First-principles data

DFT-PBE predicts that Ag1 In4 Ni1 (I422, No. 97) has a lowest optical phonon frequency at Γ (imaginary shown as negative) of 52.13 cm-1.
DFT-PBEsol gives In1 Li1 Te2 (P3m1, No. 156) a lowest optical phonon frequency at Γ (imaginary shown as negative) of 24.90 cm-1.
SevenNet-l3i5 (machine-learned potential) gives ordered Si1.5Ge0.5C (Imm2, No. 44) a lowest optical phonon frequency at Γ (imaginary shown as negative) of 148.1 cm-1.
SevenNet-0 (machine-learned potential) predicts that Hg1 Te6 Zn5 (Cm, No. 8) has a lowest optical phonon frequency at Γ (imaginary shown as negative) of 34.81 cm-1.
DFT-PBE predicts that Pd4Au3Ag2In3 (Imm2) has a lowest optical phonon frequency at Γ (imaginary shown as negative) of 54.37 cm-1.
DFT-PBEsol gives ordered PbS0.5Se0.5 (Pmn21, No. 31) a lowest optical phonon frequency at Γ (imaginary shown as negative) of 19.10 cm-1.
PET-OMat-S (machine-learned potential) gives Ag1 Al1 Cu1 (C2/m, No. 12) a lowest optical phonon frequency at Γ (imaginary shown as negative) of 44.85 cm-1.
MACE-MPA-0+D3(BJ) (machine-learned potential) gives Hf1 S10 Sn4 (C2/m, No. 12) a lowest optical phonon frequency at Γ (imaginary shown as negative) of 45.51 cm-1.
EAM (force field) gives Ta2WMo2 (C2/m) a lowest optical phonon frequency at Γ (imaginary shown as negative) of 90.58 cm-1.
PET-OMat-S (machine-learned potential) predicts that Co1 Mo1 Ni1 Si3 (R3m, No. 160) has a lowest optical phonon frequency at Γ (imaginary shown as negative) of 119.5 cm-1.
DFT-PBE predicts that VTaC2 (P4/mmm) has a lowest optical phonon frequency at Γ (imaginary shown as negative) of 197.4 cm-1.
PBE+D3(BJ) gives 2H-PbI2 (P-3m1, No. 164) a lowest optical phonon frequency at Γ (imaginary shown as negative) of 61.24 cm-1.